First-principles data

Calculations on SiH3(NiPr2) adsorbed on bare Ti(0001) (coverage 0.84 per nm², intact) with r2SCAN+rVV10 (remark: the slab's magnetism is unchecked; the slab's magnetism is probably much exaggerated; at best metastable, as a reacted form is lower in r2SCAN+rVV10) yield a work function change on adsorption of -0.11 eV and a magnitude of the adsorbate's Hirshfeld spin moment of 0.47 μB.